Within optB86b-vdW, 4L-MoSe2 in the AbA/CaC/BcB/CbC configuration (bottom-up stacking notation, uppercase anions) (remark: not checked against measurements) is found to have a valence band maximum with respect to the top-surface vacuum level of -5.164 eV and a CB edge position vs. top vacuum level of -4.217 eV.
4-layer MoS2 with AbA CaC AcA CaC stacking (bottom-up stacking notation, uppercase anions) was studied in rev-vdW-DF2 with spin-orbit coupling (remark: not checked against measurements), where its zone-center VBM energy with the top-side vacuum level set to zero equals -5.553 eV, its layer 1 character of the valence-band maximum (bottom layer = 1) equals 16 %, its layer 2 character of the valence-band maximum (bottom layer = 1) equals 44 %, its layer 3 character of the valence-band maximum (bottom layer = 1) equals 32 %, its layer 4 character of the valence-band maximum (bottom layer = 1) equals 7 % and its E_CBM at wave vector 0.53 × ΓK w.r.t. the vacuum above the top surface equals -4.583 eV.
a 5-layer stack of BN in Ab Bc Cb Ba Ab stacking (bottom-up stacking notation, uppercase anions) was studied in rev-vdW-DF2 (remark: not checked against measurements), where its valence band maximum with respect to the top-surface vacuum level equals -5.757 eV and its CB edge position vs. top vacuum level equals -1.748 eV.
Within HSE06 on r²SCAN+rVV10 geometries, a WSe2/MoSe2/WSe2 trilayer with AbA BcB CbC stacking (bottom to top) (stacking order: bottom → top, anions: uppercase, in-plane lattices: strained to match) (remark: not checked against measurements) is found to have a zone-center VBM energy with the top-side vacuum level set to zero of -5.404 eV, a layer 1 character of the valence-band maximum (bottom layer = 1) of 21 %, a layer 2 character of the valence-band maximum (bottom layer = 1) of 51 %, a layer 3 character of the valence-band maximum (bottom layer = 1) of 28 %, a CBM energy at the K point referenced to the top-surface vacuum level of -3.793 eV and a projected weight of the lowest-energy conduction band state on layer 1 from the bottom of 0.00 %.
a monolayer of PtS2 stacked on an identically oriented HfS2 monolayer in the AbC BcA arrangement (stacking order: bottom → top, anions: uppercase, in-plane lattices: strained to match) was studied in DFT-LDA (remark: not checked against measurements), where its valence band maximum with respect to the top-surface vacuum level equals -6.319 eV and its CB edge position vs. top vacuum level equals -5.489 eV.
Within DFT-LDA, an antiparallel bilayer of WS2 in AbA CbC stacking (bottom-up stacking notation, uppercase anions) (remark: not checked against measurements) is found to have a valence band maximum with respect to the top-surface vacuum level of -5.572 eV and a CB edge position vs. top vacuum level of -4.123 eV.
Within rev-vdW-DF2, a bilayer of α-In2Se3-type Ga2Se3 (fourfold side down) in AbBcA CaAbC stacking (bottom-up stacking notation, uppercase anions) (remark: not checked against measurements; rough, as the gap is nearly or fully closed) is found to have a valence band maximum with respect to the top-surface vacuum level of -6.179 eV and a CB edge position vs. top vacuum level of -6.141 eV.
a WSSe-on-MoSe2 heterobilayer in AbA BaB registry (S-W-Se with S at the interface) (stacking order: bottom → top, anions: uppercase, in-plane lattices: strained to match) was studied in HSE06 on r²SCAN+rVV10 geometries (remark: not checked against measurements), where its zone-center VBM energy with the top-side vacuum level set to zero equals -4.933 eV, its layer 1 character of the valence-band maximum (bottom layer = 1) equals 50 %, its layer 2 character of the valence-band maximum (bottom layer = 1) equals 50 %, its CBM energy at the K point referenced to the top-surface vacuum level equals -3.443 eV, its projected weight of the lowest-energy conduction band state on layer 1 from the bottom equals 0.00 % and its projected weight of the lowest-energy conduction band state on layer 2 from the bottom equals 100 %.
a 5-layer stack of WSe2 in AbA CaC AbA BcB CaC stacking (bottom-up stacking notation, uppercase anions) was studied in rev-vdW-DF2 with spin-orbit coupling (remark: not checked against measurements), where its E_VBM(K) − E_vac (top side) equals -5.085 eV, its layer 1 character of the valence-band maximum (bottom layer = 1) equals 0.00 %, its layer 2 character of the valence-band maximum (bottom layer = 1) equals 0.00 %, its layer 3 character of the valence-band maximum (bottom layer = 1) equals 0.00 %, its layer 4 character of the valence-band maximum (bottom layer = 1) equals 1 % and its layer 5 character of the valence-band maximum (bottom layer = 1) equals 99 %.
a bilayer of α-In2Se3-type In2S3 (fourfold side up) on α-In2Se3-type In2S3 (fourfold side down) in AbBcA BcAaB stacking (bottom-up stacking notation, uppercase anions) was studied in rev-vdW-DF2 (remark: not checked against measurements), where its valence band maximum with respect to the top-surface vacuum level equals -5.615 eV and its CB edge position vs. top vacuum level equals -4.753 eV.
a 4-layer stack of InSe in AbbA CaaC AbbA BccB stacking (bottom-up stacking notation, uppercase anions) was studied in rev-vdW-DF2 with spin-orbit coupling (remark: not checked against measurements), where its VBM energy at 0.15 of the way from Γ to K, with the vacuum level above the slab set to zero equals -5.608 eV, its layer 1 character of the valence-band maximum (bottom layer = 1) equals 15 %, its layer 2 character of the valence-band maximum (bottom layer = 1) equals 34 %, its layer 3 character of the valence-band maximum (bottom layer = 1) equals 35 %, its layer 4 character of the valence-band maximum (bottom layer = 1) equals 16 % and its conduction band edge at Γ with respect to the vacuum level above the slab equals -5.025 eV.
Within r²SCAN+rVV10, the AbC/AcB structure of antiparallel (AP) bilayer ZrSe2 (under +4% biaxial strain, stacking listed bottom to top, anions in uppercase) (remark: not checked against measurements) is found to have a VBM energy at 0.25 of the way from Γ to K, with the vacuum level above the slab set to zero of -6.259 eV, a layer 1 character of the valence-band maximum (bottom layer = 1) of 51 %, a layer 2 character of the valence-band maximum (bottom layer = 1) of 49 %, a CBM at M vs. vacuum (top surface) of -5.051 eV, a projected weight of the lowest-energy conduction band state on layer 1 from the bottom of 23 % and a projected weight of the lowest-energy conduction band state on layer 2 from the bottom of 77 %.
an antiparallel SnS2/HfS2 heterobilayer with AbC BaC stacking (SnS2 on top) (stacking order: bottom → top, anions: uppercase, in-plane lattices: strained to match) was studied in DFT-LDA (remark: not checked against measurements), where its valence band maximum with respect to the top-surface vacuum level equals -6.520 eV and its CB edge position vs. top vacuum level equals -5.574 eV.
Within r2SCAN meta-GGA, SnS-type monolayer SnS (armchair-direction strain of -2%, laterally clamped, geometry optimization from a polar state) (remark: not checked against measurements) is found to have a valence band maximum with respect to the top-surface vacuum level of -4.943 eV and a CB edge position vs. top vacuum level of -3.059 eV.
Within optB86b-vdW, a stack of α-In2Se3 (fourfold side down), α-In2Se3 (fourfold side down) and α-In2Se3 (fourfold side up) (bottom to top) in AbBcA BcCaB CbAaC stacking (bottom-up stacking notation, uppercase anions) (remark: not checked against measurements; rough, as the gap is nearly or fully closed) is found to have a valence band maximum with respect to the top-surface vacuum level of -5.161 eV and a CB edge position vs. top vacuum level of -5.207 eV.
Within r²SCAN+rVV10, a bilayer of WSSe (S-W-Se from the bottom) on MoSSe (S-Mo-Se from the bottom) in AbA CaC stacking (stacking order: bottom → top, anions: uppercase, in-plane lattices: strained to match) (remark: not checked against measurements) is found to have a zone-center VBM energy with the top-side vacuum level set to zero of -4.630 eV, a layer 1 character of the valence-band maximum (bottom layer = 1) of 80 %, a layer 2 character of the valence-band maximum (bottom layer = 1) of 20 %, a CBM energy at the K point referenced to the top-surface vacuum level of -3.463 eV, a projected weight of the lowest-energy conduction band state on layer 1 from the bottom of 0.00 % and a projected weight of the lowest-energy conduction band state on layer 2 from the bottom of 100 %.
a parallel bilayer of PtSe2 on ZrS2 in AbC BcA stacking (sites lettered from the bottom, anions in capitals, strained to a common lattice) was studied in DFT-LDA (remark: not checked against measurements), where its valence band maximum with respect to the top-surface vacuum level equals -5.780 eV and its CB edge position vs. top vacuum level equals -5.376 eV.
a stack of MoS2, MoS2 and WS2 (bottom to top) in AbA BcB CbC stacking (stacking order: bottom → top, anions: uppercase, in-plane lattices: strained to match) was studied in optB86b-vdW (remark: not checked against measurements), where its valence band maximum with respect to the top-surface vacuum level equals -5.518 eV and its CB edge position vs. top vacuum level equals -4.412 eV.
Within PBEsol with spin-orbit coupling, NbOI2-type monolayer NbOI2 (biaxial strain ε = -2%, relaxation started from a polar configuration) (remark: not checked against measurements; it has no polar well) is found to have a zone-center VBM energy with the top-side vacuum level set to zero of -5.059 eV and a conduction band edge at Γ with respect to the vacuum level above the slab of -4.501 eV.
Within HSE06 on r²SCAN+rVV10 geometries, a 3-layer stack of H-MoTe2 in AbA BcB AbA stacking (bottom-up stacking notation, uppercase anions) (remark: not checked against measurements) is found to have a zone-center VBM energy with the top-side vacuum level set to zero of -5.146 eV, a layer 1 character of the valence-band maximum (bottom layer = 1) of 20 %, a layer 2 character of the valence-band maximum (bottom layer = 1) of 61 %, a layer 3 character of the valence-band maximum (bottom layer = 1) of 20 %, an E_CBM at wave vector 0.60 × ΓK w.r.t. the vacuum above the top surface of -3.719 eV and a projected weight of the lowest-energy conduction band state on layer 1 from the bottom of 29 %.
an antiparallel bilayer of SnS2 on H-MoTe2 in AbA CbA stacking (stacking order: bottom → top, anions: uppercase, in-plane lattices: strained to match) was studied in optB86b-vdW (remark: not checked against measurements), where its valence band maximum with respect to the top-surface vacuum level equals -5.361 eV and its CB edge position vs. top vacuum level equals -5.204 eV.
a bilayer of WSSe (S-W-Se from the bottom) on WSSe (Se-W-S from the bottom) in AbA CbC stacking (bottom-up stacking notation, uppercase anions) was studied in HSE06 on r²SCAN+rVV10 geometries (remark: not checked against measurements), where its zone-center VBM energy with the top-side vacuum level set to zero equals -4.962 eV, its layer 1 character of the valence-band maximum (bottom layer = 1) equals 50 %, its layer 2 character of the valence-band maximum (bottom layer = 1) equals 50 %, its CBM energy at the K point referenced to the top-surface vacuum level equals -3.270 eV, its projected weight of the lowest-energy conduction band state on layer 1 from the bottom equals 50 % and its projected weight of the lowest-energy conduction band state on layer 2 from the bottom equals 50 %.
a bilayer of GaSe-type In2SSe (S-In-In-Se from the bottom) on InSe in AbbA CaaC stacking (stacking order: bottom → top, anions: uppercase, in-plane lattices: strained to match) was studied in rev-vdW-DF2 (remark: not checked against measurements), where its valence band maximum with respect to the top-surface vacuum level equals -5.834 eV and its CB edge position vs. top vacuum level equals -4.830 eV.
Within r2SCAN meta-GGA, a two-dimensional SnSe monolayer with the SnS-type lattice (biaxial strain ε = +4%, relaxation started from a polar configuration) (remark: not checked against measurements) is found to have a valence band maximum with respect to the top-surface vacuum level of -5.138 eV and a CB edge position vs. top vacuum level of -3.355 eV.
a monolayer of SnSe2 stacked on an identically oriented ZrSe2 monolayer in the AbC BcA arrangement (stacking order: bottom → top, anions: uppercase, in-plane lattices: strained to match) was studied in rev-vdW-DF2 with spin-orbit coupling (remark: not checked against measurements), where its zone-center VBM energy with the top-side vacuum level set to zero equals -5.754 eV, its layer 1 character of the valence-band maximum (bottom layer = 1) equals 96 %, its layer 2 character of the valence-band maximum (bottom layer = 1) equals 4 %, its CBM at M vs. vacuum (top surface) equals -5.543 eV, its projected weight of the lowest-energy conduction band state on layer 1 from the bottom equals 52 % and its projected weight of the lowest-energy conduction band state on layer 2 from the bottom equals 48 %.
an SnS-type monolayer of GeSe (at -1% biaxial strain, relaxed from a polar start) was studied in DFT (PBEsol) (remark: not checked against measurements), where its valence band maximum with respect to the top-surface vacuum level equals -4.136 eV and its CB edge position vs. top vacuum level equals -3.444 eV.
monolayer MoSSe (S-Mo-Se from bottom to top) on monolayer MoSe2 with AbA CbC stacking (stacking order: bottom → top, anions: uppercase, in-plane lattices: strained to match) was studied in HSE06 on r²SCAN+rVV10 geometries (remark: not checked against measurements), where its E_VBM(K) − E_vac (top side) equals -4.978 eV, its layer 1 character of the valence-band maximum (bottom layer = 1) equals 100 %, its layer 2 character of the valence-band maximum (bottom layer = 1) equals 0.00 %, its CBM energy at the K point referenced to the top-surface vacuum level equals -3.811 eV, its projected weight of the lowest-energy conduction band state on layer 1 from the bottom equals 0.00 % and its projected weight of the lowest-energy conduction band state on layer 2 from the bottom equals 100 %.